Computed values

- FeSc2O4(OH) (Cc): r2SCAN maximum on-site magnetic moment 3.78 μB, μ_0M_s 0.00 T, E(lowest non-FM order) − E(FM) -112 meV per magnetic atom
- CoCrO4 (I4_1md, no. 109): r2SCAN maximum on-site magnetic moment 1.62 μB, μ_0M_s 0.22 T, Fermi-level spin polarization magnitude 100 %, E(lowest non-FM order) − E(FM) 81.6 meV per magnetic atom
- BaNiS2 (P4/nmm): r2SCAN maximum on-site magnetic moment 1.09 μB, μ_0M_s 0.00 T, Fermi-level spin polarization magnitude 0.0 %, E(lowest non-FM order) − E(FM) -48.5 meV per magnetic atom
- RbMn2O3(OH) (P-1, no. 2): r²SCAN+U+rVV10 maximum on-site magnetic moment 3.33 μB, μ_0M_s 0.00 T, E(lowest non-FM order) − E(FM) -34 meV per magnetic atom